Computed values

Calculations on the etch reaction MgF2(s) + H2(g) → MgHF(g) + HF(g) of solid MgF2 in P42/mnm with RPBE//r2SCAN+rVV10 (remark: only r2SCAN+rVV10 has a lab check's verdict) yield an overall reaction energy per atom removed of 4.58 eV.
With HSE06 (relaxed in HSE06), we obtain for interstitial oxygen in amorphous indium gallium zinc oxide (In:Ga:Zn = 2:3:1) (at a site where it rests at charge 0 as a peroxide ion, with O bonded to Ga at 2.06 Å, Ga at 2.24 Å, In at 2.28 Å, and O bonded to In at 2.19 Å, In at 2.45 Å) (remark: a learned potential made the glass; not checked against measurements, and a related check on crystals missed; one site in one model) an acceptor level (0/1-) below Ec of 0.35 eV, a double acceptor level (1-/2-) below Ec of 1.05 eV, a transition level (0/2-) above Ev of 1.98 eV, an acceptor level (0/1-) above Ev of 2.33 eV and a double acceptor level (1-/2-) above Ev of 1.63 eV.
With scalar-relativistic r2SCAN, we obtain for the osmium–lead neutral-atom pair in isolation (lowest-energy electronic solution found, vs. two non-interacting atoms) (remark: not checked against measurements; lacks spin-orbit coupling, which matters here) an interaction energy at a separation of 1.2 Å of 150.7 eV, an interaction energy at a separation of 1.3 Å of 97.98 eV, an interaction energy at a separation of 1.4 Å of 63.67 eV, an interaction energy at a separation of 1.5 Å of 41.31 eV, an interaction energy at a separation of 1.6 Å of 26.59 eV and an interaction energy at a separation of 1.8 Å of 9.251 eV.
With PBE0-D3(BJ)//ωB97X-D3(BJ), we obtain for the gas-phase dissociative electron attachment e⁻ + norbornadiene → C7H7⁻ (SMILES C1=CC2C=C[C]1C2) + H (parent molecule: bicyclo[2.2.1]hepta-2,5-diene) (remark: not checked against measurements) a thermodynamic energy threshold E_thr at 0 K of 4.00 eV.
With LAK on r2SCAN geometries, we obtain for an O atom (bonded to 2 In and 1 Ga; 2.82 Å from the defect) at an O vacancy (charge 0; the missing O was bonded to 2 In and 1 Ga; nearest metals Ga at 1.4 Å, In at 1.7 Å, In at 2.3 Å, Ga at 3.3 Å and Zn at 3.8 Å) in low-density amorphous structure of InGaZnO4 at 4.75 grams per cubic centimetre (remark: such values missed their lab check; a learned potential made the glass) a ¹⁷O QCC (C_Q) of 4.63 MHz.
Calculations on BiPdTe in P213 (crystal structure from r2SCAN) with r²SCAN (remark: without dispersion, so weakly bound layers or chains may lie too far apart) yield a resistivity–mean free path product, constant-λ approximation of 21.6 ×10⁻¹⁶ Ω m².
Calculations on LaRh2B2C in I4/mmm (crystal structure from r2SCAN) with r2SCAN + Boltzmann transport with a constant mean free path (remark: this method missed its lab check) yield an apparent Hall density at T = 295 K based on the magnitude of the average RH of 3.23 ×10²² cm⁻³ and a Hall mobility at 295 K divided by the mean free path in nm of 1.33 cm²/(V s).
With GGA-PBEsol, we obtain for wurtzite AlN:Zr with 18.8% cation-site substitution and 6.25% of cation sites vacant for charge compensation (zero stress, single Al36Zr9N48 SQS, monodomain state) (remark: the same calculation in r2SCAN+rVV10 missed its lab check) a piezoelectric charge coefficient (d33) of 14.5 pm/V, a piezoelectric charge coefficient (d31) of -5.4 pm/V, a piezoelectric charge coefficient (d15) of -3.5 pm/V and a film piezoelectric modulus d33,f under substrate clamping, along c of 9.19 pm/V.